Simulation summary

r2SCAN+rVV10 run on a shorted capacitor of polar (Pca21) ZrO2 (001) between Mo(110) electrodes, 8 cation planes thick, bcc Mo strained to fit the film, abrupt single-domain model, polarization counted from cubic fluorite, with 1/2 O removed and 1/2 F added for each outermost cation at its top interface, polarized toward the top interface, at the interface that the polarization points toward (remark: not checked against measurements) finished: number of contacts per unit area between film Zr and electrode Mo atoms = 33.8 per nm², length of the shortest contact between zirconium in the film and molybdenum in the electrode = 2.75 angstrom, mean interfacial bond length between film Zr and electrode Mo = 3.38 angstrom
r2SCAN+rVV10 run on bare buckled-dimer Ge(100)-p(2×2) surface, band of the symmetric Hf-N stretch of N bonded to two C and Hf (mixed with the rock of CH3 bonded to N; symmetric N-C stretch of CH3 bonded to N; one mode per cell) at the reacting site after the step Hf(NMe2)4 → Hf(NMe2)3* + NMe2*, 1.3 nm² cell (remark: the product may have lower forms) finished: mean internuclear distance r of the bonds taking part in the stretch = 1.997 angstrom, Cartesian force constant of the bonded pair projected onto the bond axis = 20.2 eV/Å², weight of the assigned motion in the band = 38 %
r2SCAN molecular dynamics run on bare TiN(100) modified by 3:1 Cl-for-N replacement (2.8/nm²), recoil ejection of Cl from the surface, kick along the outward normal to the Cl atom, which has 3 Cl-Ti bonds to the surface and lies 1.02 Å below the highest atom, 0.71 nm² cell at 0 K (remark: not checked against measurements) finished: estimated outward translational energy of the desorbed Cl atom after a recoil of 5.368 eV = 0.27 eV, estimated outward translational energy of the desorbed Cl atom after a recoil of 7.084 eV = 2.01 eV
ωB97X-D3(BJ) run on transition state for the gas-phase protolysis reaction GeH2(OCH3)2 + CH3OH → GeH(OCH3)3 + H2, singlet path finished: r_H–H (bond being formed) = 1.11 angstrom, MBO(H–H) for the bond being formed = 0.43
DFT-r2SCAN run on amorphous In-Ga mixed oxide with a molar In-to-Ga ratio of 3:1, O atom (bonded to 4 In; 3.71 Å from the defect) at interstitial H (charge +1; as a hydroxyl; nearest metals In at 2.6 Å, In at 2.6 Å, In at 2.6 Å, In at 2.8 Å and In at 3.2 Å) (remark: such values missed their lab check; a learned potential made the glass; includes a lasting rearrangement of the glass) finished: ¹⁷O QCC (C_Q) = -1.29 MHz, electric-field-gradient (EFG) asymmetry η = 0.71
r2SCAN+rVV10//rev-vdW-DF2 run on AlH(CH3)2* dissociation to Al(CH3)2* and H* on the Al/Ir-terminated IrAl(110) surface at a preadsorbed CH3 coverage of 7.8 nm⁻², 1.02 nm² cell (remark: the same calculation in rev-vdW-DF2 missed its lab check on clean surfaces' barriers; an adsorbed state may be short-lived; the surface itself rearranges; the layer rearranges into a higher form than its reference, and a lower one may exist) finished: activation energy (Ea) relative to the adsorbed reactant state = 0.48 eV, activation barrier for the back reaction starting from separately adsorbed products = 1.44 eV
DFT-r2SCAN run on initially bare Al(110), then modified (added O: 2.2 per nm²), recoil ejection of Al from the surface, kick along the outward normal to the Al atom, which has 6 Al-Al and 2 Al-O bonds to the surface and lies 1.29 Å below the highest atom, 0.90 nm² cell at 0 K (remark: this method missed its lab check on differences between elements' cohesive energies) finished: energy cost of removing a neutral aluminum atom with all atomic positions fixed = 5.37 eV
optB88-vdW on rev-vdW-DF2 geometries run on bare rutile TiO2(110), ordered monolayer of the carboxylic acid C12H24O3 (R-COOH → RCOO* + H*, R = 11-hydroxyundecyl, H* on a surface anion), 2.61 molecules per nm², 1 per cell (remark: not checked against measurements; sensitive to the slab's thickness) finished: energy of reaction per attached molecule starting from the unfunctionalised substrate and the gas (negative if downhill) = -3.06 eV
DFT-r2SCAN run on amorphous InGaZnO_x (In/Ga/Zn molar ratio 1/1/2), O atom (bonded to 1 Ga and 3 Zn; 3.30 Å from the defect) at an O vacancy with one H 3.7 Å away (charge -1; as H on metal; the missing O was bonded to 2 Ga and 1 Zn; the metals nearest to the vacant site are Zn at 1.4 Å, In at 1.9 Å, Zn at 2.3 Å, Ga at 3.0 Å and Zn at 3.3 Å) (remark: not checked against measurements; a learned potential made the glass; metals trap two of the electrons, and in HSE06 such forms are almost never as stable as charge +1; without the cell's charged background, about 0.2 eV higher per unit of positive charge; with the core hole its sign may differ) finished: initial-state contribution to the O 1s binding energy shift from the average over O atoms in the defect-free film = 0.28 eV, initial-state O 1s core-level binding energy shift relative to the same atom in the defect-free structure = -0.41 eV
PW6B95-D3(BJ)//ωB97X-D3(BJ) run on gas-phase ligand exchange Ti(N(CH3)2)4 + AlI3 → Ti(N(CH3)2)3I + Al(N(CH3)2)I2 (remark: not checked against measurements) finished: heat of reaction ΔH at 298 K = -65.1 kJ/mol
LAK on r2SCAN geometries run on amorphous In-Zn mixed oxide with a molar In-to-Zn ratio of 1:3, In atom (bonded to 5 O; 3.85 Å from the defect) at an O vacancy (charge 0; the missing O was bonded to 3 In and 1 Zn; nearest metals In at 1.8 Å, In at 2.0 Å, Zn at 2.5 Å, In at 2.7 Å and In at 3.5 Å) (remark: such values missed their lab check, which had only other elements; a learned potential made the glass; it may ionize in a larger cell) finished: ¹¹⁵In quadrupolar coupling constant C_Q = 245 MHz
HSE06-D3(BJ)//r2SCAN+rVV10 with a ωB97M-V cluster correction run on β-Si3N4(0001) functionalized with 6.0 NH2 and 6.0 NH per square nanometer, reaction Si-N-H* + BCl3 → Si-N-BCl2* + HCl (next cycle's ligand exchange; following N-H* + SiCl4 → N-SiCl3* + HCl and then N-SiCl3* + NH3 → N-SiCl2(NH2)* + HCl and then N-SiCl2(NH2)* + NH3 → N-SiCl(NH2)2* + HCl and then N-SiCl(NH2)2* + NH3 → N-Si(NH2)3* + HCl; the grafted Si is bonded to one NH of the surface), 1.50 nm² cell (remark: not checked against measurements) finished: binding energy of the reactant to the surface (negative if bound) = -1.84 eV, reaction energy with reactants and products at infinite separation = -0.71 eV, pre-desorption reaction energy E_rxn (vs. separated reactants) = -0.95 eV, energy required to desorb the gaseous product = 0.24 eV
ωB97M-V/SMD//B3LYP-D4 run on the transition state in the aqueous cleavage of the Si-Ge bond of Si(GeH3)3-GeH3 (a cluster model of SiGe) by HF with H3O⁺, 3 further explicit waters, etchant at 1 mol/L, its parts already together, direct path with no adduct; at this point: Si-F forms, Si-Ge breaks and 3 H transfers finished: WBI(Si–Ge_leaving) = 0.12, IAO partial charge of the central Si = 0.57 e, partial charge on the leaving germanium from intrinsic atomic orbital analysis = -0.30 e, forming-bond Si–F Wiberg index = 0.52
r2SCAN+rVV10//rev-vdW-DF2 run on surface reaction CH3CO_ads → CH2CO_ads + H_ads on RuAl(110), Al/Ru termination (remark: the same calculation in rev-vdW-DF2 missed its lab check; the slab's lower magnetic state isn't used) finished: activation energy (Ea) relative to the adsorbed reactant state = 0.49 eV
DFT-HSE06 run on N_O near the a-HfO2/a-SiO2 interface, 0.7 Å into the amorphous HfO2 from interface 1, at a site bonded to 1 Hf + 1 Si (remark: one site in one model; this method missed its lab check) finished: 14N isotropic hyperfine interaction at the main spin-bearing atom, charge state +2 = 37.1 MHz
DFT-r2SCAN run on c-Si, Ge_Si–Se_Si complex, net spin 0 μB at charge +2 and 1 μB at charge +1 finished: ΔQ in the one-dimensional configuration coordinate diagram (+2/+1) = 0.46 amu^½ Å, largest shift in atomic position between the relaxed +2 and +1 charge states = 0.03 angstrom
HSE06 on r2SCAN geometries run on amorphous Ga-Zn mixed oxide with a molar Ga-to-Zn ratio of 5:1, Ga atom (bonded to 5 O; to 4 O without the defect; 2.90 Å from the defect) at interstitial H (charge -1; as a hydroxyl; nearest metals Zn at 2.2 Å, Ga at 2.6 Å, Ga at 2.7 Å, Ga at 2.8 Å and Ga at 2.9 Å) (remark: such values missed their lab check; a learned potential made the glass; metals trap two of the electrons; includes a lasting rearrangement of the glass; the sign means little, as η is near 1) finished: ⁷¹Ga quadrupole coupling C_Q (eQV_zz/h) = 13.2 MHz
r2SCAN+rVV10 run on Sc-doped rocksalt ZnO with Sc on 8.33% of cation sites and charge-compensating cation vacancies on 4.17%, stress-free, one quasi-random Zn42Sc4O48 cell finished: average Bader charge of Zn = 1.33 e, average Bader charge of Sc = 2.07 e, average Bader charge of O = -1.34 e
harmonic transition-state theory on optB88-vdW//rev-vdW-DF2 run on reaction [CH3][N]1[SiH]2[N]([CH3])[C]12[CH3]* → cyclo[C(CH3)N(CH3)SiHN(CH3)]* on Ni(111) (remark: the same calculation in rev-vdW-DF2 missed its lab check on barriers; it probably has a faster way to split; further bonds break past the saddle) finished: log10(k1/s⁻¹), forward step, T = 200 °C = 4.1, log10(k1/s⁻¹), forward step, T = 300 °C = 5.3, log10(k1/s⁻¹), forward step, T = 400 °C = 6.2, log10 of the fraction of gas-phase collisions with the surface that lead to reaction at 300 °C = 0.0
rev-vdW-DF2 run on reaction Mo(cyclo[CCHCHCHCH])* → Mo* + cyclo[CCHCHCHCH]* on Mo/N-terminated β-Mo2N(001) (remark: this method puts whole depositions too far uphill) finished: reaction energy at infinite separation of the adsorbed species = 0.60 eV
HISS + transition-state theory with a kT/h prefactor run on regular Si–O bond in the interfacial region of SiO2 on 4H-SiC(11-20), 0.2 Å into the 4H-SiC from interface 1, total charge 0, reaction: Si-O + H2 → Si-H + H-O (remark: one path at one site in one model; not checked against measurements) finished: log10 of the forward rate constant (s⁻¹) from the ZPE-corrected barrier at 125 °C = -31.5, log10 of the forward rate constant (s⁻¹) from the ZPE-corrected barrier at 400 °C = -13.1, log10 of the reverse-reaction rate per second with zero-point vibrational energy correction, 125 °C = -7.1, log10 of the reverse-reaction rate per second with zero-point vibrational energy correction, 400 °C = 1.3
RPBE on r2SCAN geometries run on NiAl [Pm-3m], Bi on Al's site (remark: not checked against measurements) finished: heat of solution of bismuth (references: bulk Bi and bulk Al) = 3.42 eV
r2SCAN molecular dynamics run on Sb2Te3, Te recoil, tetradymite structure, bonded to 3 Sb, 140-atom cell at 0 K, at r2SCAN+rVV10's lattice, kicked along [0.68 -1 0.32 0.05], 28° from pointing at a bonded neighbour, on a line that passes 1.2 Å from the Te atom 4.1 Å ahead, one trajectory after a recoil of 18.8 eV finished: final N_vac(Sb) = 0.00, final N_vac(Te) = 1, final N_int + N_off-site + N_antisite = 2, like-atom replacement count = 1, final PKA distance d_final from its starting site = 4.0 angstrom
HSE06 on r2SCAN geometries run on amorphous In-Ga mixed oxide with a molar In-to-Ga ratio of 1:5, Ga atom (bonded to 4 O; 1.89 Å from the defect) at an O vacancy (charge +2; the missing O was bonded to 3 Ga; nearest metals Ga at 1.8 Å, Ga at 1.9 Å, Ga at 3.3 Å, Ga at 3.5 Å and Ga at 3.6 Å) (remark: such values missed their lab check; a learned potential made the glass; includes a lasting rearrangement of the glass) finished: ⁷¹Ga quadrupole coupling C_Q (eQV_zz/h) = -18.7 MHz
r2SCAN+rVV10 run on shorted Zn0.67Mg0.33O thin-film capacitor (wurtzite structure, (0001) orientation) with ZrB2(0001) electrodes terminated by zirconium, 8 cation planes thick, ordered alloy with zigzag chains of the rarer cation, AlB2-type ZrB2 strained to fit the film, single domain (remark: not checked against measurements; an interface reacted) finished: mid-film ε⊥ (vs. bulk clamped to the film's in-plane lattice) = 0.4 %
binary-encounter-Bethe (BEB) theory on G0W0 levels//ωB97X-D3(BJ) run on gaseous Si(NMe2)2(NEtMe), name: bis(dimethylamido)(ethylmethylamido)silicon (remark: not checked against measurements) finished: total electron ionization cross section at 50 eV = 31.3 Å², total electron ionization cross section at 70 eV = 32.8 Å², total electron ionization cross section at 100 eV = 31.7 Å², total electron ionization cross section at 200 eV = 24.8 Å², total electron ionization cross section at 500 eV = 14.4 Å², total electron ionization cross section at 1000 eV = 8.69 Å²
BEEF-vdW on rescaled rev-vdW-DF2 geometries run on Ti(0001) with one Ti atom 4.5 Å below the surface replaced by Zr (remark: the same calculation in rev-vdW-DF2 missed its lab check on pure metals; magnetic, but relaxed without spin) finished: Zr-for-Ti substitution energy vs. solid zirconium and titanium = 0.20 eV
DFT-r2SCAN run on amorphous InGaZnO_x (In/Ga/Zn molar ratio 2/3/1), O atom (neighbours In at 2.08 Å (which has 4 O), In at 2.10 Å (6 O), In at 2.15 Å (5 O); 2.6 Å from the defect) at an O vacancy holding two H (charge 0; as two H on metals; the missing O was bonded to 2 In and 2 Ga; nearest metals Ga at 2.2 Å, In at 2.3 Å, In at 2.4 Å, Ga at 2.5 Å and In at 3.4 Å) (remark: not checked against measurements; a learned potential made the glass; with the core hole its sign may differ) finished: initial-state contribution to the O 1s binding energy shift from the average over O atoms in the defect-free film = -0.78 eV, initial-state O 1s core-level binding energy shift relative to the same atom in the defect-free structure = -0.38 eV
DFT-r2SCAN run on Sn-doped t-ZrO2 (P42/nmc, 6.25% Sn on cation sites), clamped to the polar phase's (001) plane at 0% biaxial strain, in its own lowest orientation, one quasi-random Zr30Sn2O64 cell (remark: not checked against measurements) finished: smallest pseudocubic lattice constant = 5.068 angstrom, intermediate pseudocubic lattice parameter = 5.098 angstrom, longest pseudocubic lattice constant = 5.297 angstrom
r2SCAN-D4//ωB97X-D3(BJ) run on the reactant complex of the gas-phase abstraction Ru(CH3)Cp(CO)2 + O → Ru(CH2)Cp(CO)2 + OH, triplet (remark: not checked against measurements) finished: ΔH(298 K) relative to separated reactants = -51.2 kJ/mol
r2SCAN+rVV10 run on adsorbate-free GaAs(110), reaction Te(C2H5)2(g) → TeC2H5* + C2H5* (dissociative adsorption; TeC2H5 goes to the Ga atom and C2H5 to the As atom) at two bonded surface atoms (bare Ga and bare As), 1.35 nm² cell (remark: this method missed its lab check on barriers) finished: forward reaction barrier from the adsorbed state = 1.86 eV, TS energy vs. separated reactants = 0.45 eV, reverse barrier = 2.02 eV
r2SCAN+rVV10 run on M-phase (P21/c) HfO2 (111) film with 6 layers of metal ions and vacuum on both sides, bare, doped with 2 N for O and 1 O vacancy per 49 Å² cell, dopants in the second cation layer (remark: not checked against measurements; includes a lasting rearrangement of the host; includes a move of the O vacancy to the surface) finished: mean cation CN of N = 4, average N bond length = 2.140 angstrom, average Bader charge of N = -1.70 e, N–N nearest-neighbour separation = 2.75 angstrom, minimum distance r_min from N to the O vacancy site = 3.68 angstrom, mean change of the bond vectors well away from the dopants = 0.01 angstrom